Computed values

Ir substituting for Ni in B2 NiAl in Pm-3m (1 in 16) was studied in SOGGA, where its D(E) averaged from about 0.4 eV below to about 0.4 eV above E_F equals 0.437 states/eV per atom. Within BEEF-vdW, hexagonal Co3SiU2 in P63/mmc is found to have a D(E) averaged from about 0.4 eV below to about 0.4 eV above E_F of 1.458 states/eV per atom, a spin polarization P close to the Fermi level of 31.54 % and a highest spin moment of any atom of 1.177 Bohr magnetons. Hf4BN2 in Cmcm was studied in BEEF-vdW, where its D(E) averaged from about 0.4 eV below to about 0.4 eV above E_F equals 0.376 states/eV per atom. Within r²SCAN, zirconium replacing titanium in monoclinic Al6TiW in C2/m (1 in 6) is found to have a D(E) averaged from about 0.4 eV below to about 0.4 eV above E_F of 0.250 states/eV per atom. A neutral Ag vacancy in Au3Ag in P63/mmc (24-atom cell) was studied in r²SCAN (remark: doubtful), where its D(E) averaged from about 0.4 eV below to about 0.4 eV above E_F equals 0.242 states/eV per atom. rhombohedral Au4CaMgY2 in R-3m was studied in M06-SX, where its D(E) averaged from about 0.4 eV below to about 0.4 eV above E_F equals 0.405 states/eV per atom. hexagonal C2SZr3 in P63/mmc was studied in HSE, where its D(E) averaged from about 0.4 eV below to about 0.4 eV above E_F equals 0.171 states/eV per atom. A neutral Sb vacancy in CoNi2InSb in P-6m2 (30-atom cell) was studied in AM05, where its D(E) averaged from about 0.4 eV below to about 0.4 eV above E_F equals 0.926 states/eV per atom, its spin polarization P close to the Fermi level equals -21.93 %, its net spin magnetisation per cell equals 5.074 Bohr magnetons and its highest spin moment of any atom equals 1.672 Bohr magnetons. Within GGA-PBEsol, neutral antisite niobium on the tungsten sublattice (next to 2 Nb, 2 Ta and 4 W) in monoclinic ordered Ta0.6Nb0.4W in P2/m (40-atom cell) is found to have a D(E) averaged from about 0.4 eV below to about 0.4 eV above E_F of 0.774 states/eV per atom. Within GGA-PBEsol, tetragonal Mo2NiRhTi4 in P4/mmm is found to have a D(E) averaged from about 0.4 eV below to about 0.4 eV above E_F of 0.643 states/eV per atom and a ΔH_mix relative to Ti2MoNi (Fm-3m) and Ti2MoRh (Fm-3m) of -5.454 meV per atom. Zr substituting for Ti in TiGaAl in I41/amd (1 in 8) was studied in HSE, where its D(E) averaged from about 0.4 eV below to about 0.4 eV above E_F equals 0.318 states/eV per atom. orthorhombic Al3Co2Cu2Pt in Pmm2 was studied in GGA-PBEsol, where its D(E) averaged from about 0.4 eV below to about 0.4 eV above E_F equals 0.496 states/eV per atom.